First-principles data

| compound | system | functional | remark | bond length W-H [Å] | shortest bond length W-W [Å] | longest bond length W-W [Å] | bond length W-B (to the adsorbate) [Å] |
|---|---|---|---|---|---|---|---|
| clean W(110) surface | surface W atom (bonded to H and 10 W, and to B of the adsorbate; 0.1 Å above the adsorbate-free surface's top heavy atom; one of 2 alike) beside intact adsorbed B2H6, adsorbed at an areal density of 0.88/nm² | r2SCAN+rVV10 | partly dissociated, with a bond stretched by over 18%; at best metastable, as a reacted form is lower | 1.79 | 2.72 | 3.18 | 2.32 |